Calculated properties

PET-OMAD-S (machine-learned potential) run on Al1 B1 Ga2 Sb4 (P-42m) finished: bulk modulus B_0 = 58 GPa